Calculations on C on O's site next to a vacancy of O in HfO2 [Pca21] (charge +1, spin 1/2, on the O site with 4 Hf at a mean 2.18 Å and the O site with 4 Hf at a mean 2.18 Å, about C1 symmetry, nucleus: O with 3 Hf at 2.03 to 2.13 Å, 2.78 Å from the atom with the most spin) with HSE06 hybrid DFT (remark: this charge is never the stable one; the electron may be partly the host's own) yield a l = 1 component of the spin population in the atom's PAW sphere of 0.031 electrons.